Calculated properties

## In₂ScGaO₆ (space group R3, #146)
GGA-PBE results
energy of mixing from InScO3 and InGaO3 in the R3c structure: 3.119 meV/atom